Calculated properties

DFT (r2SCAN) predicts that Mg<sub>2</sub>GaSbN<sub>4</sub> (I-42m) (temperature: 300) has a lattice thermal conductivity along the c axis at room temperature (BTE, r2SCAN) of 66.96 W/(m K). DFT (r2SCAN) predicts that KSr2Hg2V3O12 (I41/acd) (temperature: 300) has a lattice thermal conductivity along the c axis at room temperature (BTE, r2SCAN) of 1.06 W/(m K). r2SCAN+D4 predicts that AlGeSe (R-3m) (temperature: 300) has a lattice thermal conductivity along the c axis at room temperature (BTE, r2SCAN) of 1.85 W/(m K). DFT (r2SCAN) predicts that ThRu<sub>4</sub>Sb<sub>12</sub> (Im-3) (temperature: 300) has a lattice thermal conductivity along the c axis at room temperature (BTE, r2SCAN) of 1.07 W/(m K). DFT (r2SCAN) predicts that Be<sub>6</sub>SiO<sub>8</sub> (P-42m) (temperature: 300) has a lattice thermal conductivity along the c axis at room temperature (BTE, r2SCAN) of 107.70 W/(m K). r2SCAN+rVV10 predicts that Tl<sub>2</sub>InAlTe<sub>4</sub> (P4/nbm) (temperature: 300) has a lattice thermal conductivity along the c axis at room temperature (BTE, r2SCAN) of 0.68 W/(m K). DFT (r2SCAN) gives TiGeO<sub>4</sub> (Cmmm) (temperature: 300, grain: 20) a lattice thermal conductivity along the c axis at room temperature (BTE, r2SCAN) of 28.75 W/(m K). DFT (r2SCAN) gives HgSbO<sub>3</sub> (P4<sub>1</sub>2<sub>1</sub>2) (temperature: 300) a lattice thermal conductivity along the c axis at room temperature (BTE, r2SCAN) of 1.44 W/(m K). r2SCAN+D4 predicts that TmOBr (P4/nmm) (temperature: 300) has a lattice thermal conductivity along the c axis at room temperature (BTE, r2SCAN) of 0.68 W/(m K). DFT (r2SCAN) gives TiNiSi (F-43m) (temperature: 300, grain: 20) a lattice thermal conductivity along the c axis at room temperature (BTE, r2SCAN) of 38.34 W/(m K). r2SCAN+rVV10 predicts that ScSb<sub>3</sub>Te<sub>6</sub> (C2/m) (temperature: 300) has a lattice thermal conductivity along the c axis at room temperature (BTE, r2SCAN) of 0.64 W/(m K). DFT (r2SCAN) gives ZnInAlAs2Se (Cm) (temperature: 300) a lattice thermal conductivity along the c axis at room temperature (BTE, r2SCAN) of 9.20 W/(m K).